First-principles data

BaCuSn (C2/m); LDA; volume: 27.5 A^3/atom
monoclinic ordered Ag<sub>2</sub>Al<sub>0.75</sub>Ga<sub>0.25</sub> (Cm); PBEsol; volume: 16.2 A^3/atom
monoclinic magnesium cadmium telluride (MgCd<sub>2</sub>Te<sub>3</sub>) (Cc); HSE06; volume: 34.8 A^3/atom
K2PdNiH6 (P-3m1); PBEsol; volume: 13.4 A^3/atom
orthorhombic YTaN<sub>2</sub>O (Pmc2<sub>1</sub>); PBEsol; volume: 12.1 A^3/atom
orthorhombic InAsS<sub>3</sub> (Immm); r2SCAN; volume: 26.1 A^3/atom
monoclinic InGa<sub>5</sub>Sb<sub>3</sub>BiAs<sub>2</sub> (Pm); r2SCAN; volume: 28.2 A^3/atom
monoclinic zirconium sulfide (ZrS<sub>3</sub>) (P2<sub>1</sub>/m); LDA; volume: 19.5 A^3/atom
tetragonal barium vanadium sulfide (Ba<sub>2</sub>VS<sub>4</sub>) (I4/mmm); r2SCAN; volume: 24.7 A^3/atom
monoclinic Co-Pd compound CoPd<sub>3</sub> (C2/m); PBEsol; volume: 13.7 A^3/atom
BeAg2SnS4 (I-4, No. 82); HSE06; volume: 21.3 A^3/atom
tetragonal ordered CoGa<sub>0.8</sub>Al<sub>0.2</sub> (P4/mmm); r2SCAN; volume: 11.5 A^3/atom
monoclinic ordered Sr<sub>0.5</sub>Ca<sub>1.5</sub>YO<sub>3</sub> (Cm); HSE06; volume: 14.2 A^3/atom
Sr2CuGe2 (C2/m); PET-OMat-S (machine-learned potential); volume: 25.9 A^3/atom
orthorhombic zirconium tantalum aluminum carbide (ZrTaAlC) (Imm2); SevenNet-0 (machine-learned potential); volume: 16.1 A^3/atom
Zr3TiW2Si4 (Amm2); PET-OMAD-S (machine-learned potential); volume: 16.1 A^3/atom